Task: estimate the DFT-PBEsol result for 39R-silicon carbide (space group R3m, #160).
Answer: heat of formation -0.27 eV atom⁻¹
Measurements on SiC (3C, F-43m) find a formation enthalpy of -62.7 kJ/mol (298 K).

Q: What does DFT-r2SCAN give for CaSbO$_3$ (space group Pm$\bar{3}$m, #221)?
A: The computed band gap is 0.00 eV.